Computed values

hexagonal-diamond Ge (P6_3/mmc), substitutional Si atom, substitution level 1/36 by GGA-PBEsol → substitution energy 0.1 eV
ordered Cd0.5Zn0.5Te (P3m1), Cu-for-Cd substitution (site 3 of 3), substitution level 1/9 by LDA (remark: doubtful: it includes the strain energy of another functional's geometry) → substitution energy 0.8 eV
Zr2CS MAX phase (P63/mmc), P substituting for C, 1 in 8 by PET-OMat-S (machine-learned potential) → substitution energy 0.3 eV
face-centered cubic Sr, substitutional Ca atom, substitution level 1/27 by GGA-PBE (remark: doubtful) → substitution energy 0.1 eV
TiSi (Cmmm), Mg substituting for Ti, 1 in 16 by MACE-MPA-0 (machine-learned potential) → substitution energy 1.2 eV
VNbS4 (P-6m2), Ru-for-Nb substitution, substitution level 1/4 by LDA (remark: doubtful: it includes the strain energy of another functional's geometry) → substitution energy 0.7 eV
Sn2S3Se (P3m1), Sb substituting for Sn (site 4 of 4), 1 in 12 by PBE+D3(BJ) → substitution energy 0.9 eV
ordered Si0.5Ge0.5 (Pm), In-for-Si substitution (next to 4 Ge), substitution level 1/16 by GGA-PBE → substitution energy 0.7 eV
alpha-quartz SiO2, F-for-O substitution, substitution level 1/18 by r²SCAN → substitution energy 2.7 eV
Ag (Fm-3m), Au substituting for Ag, 1 in 27 by SCAN (remark: doubtful: it includes the strain energy of another functional's geometry) → substitution energy -0.3 eV
WGeSi (I4mm), Al-for-Ge substitution, substitution level 1/9 by PET-OMat-S (machine-learned potential) → substitution energy -0.6 eV
Cr3Ga (Pm-3n), Ge substituting for Ga, 1 in 8 by PET-OMat-S (machine-learned potential) → substitution energy -0.6 eV
Sr2TiNbO6 (I4/m), Ba-for-Sr substitution, substitution level 1/6 by SCAN (remark: doubtful: it includes the strain energy of another functional's geometry) → substitution energy 0.1 eV
TiSnS4 (P2/m), Hf-for-Ti substitution, substitution level 1/4 by r²SCAN (remark: doubtful: it includes the strain energy of another functional's geometry) → substitution energy -1.0 eV
Ga5AlAs4Sb2 (P1), Ge-for-Ga substitution (site 3 of 5), substitution level 1/10 by GGA-PBEsol (remark: doubtful) → substitution energy 0.8 eV
CoNi3Si8 (Pm-3m), Zn-for-Si substitution, substitution level 1/16 by GGA-PBE → substitution energy 0.2 eV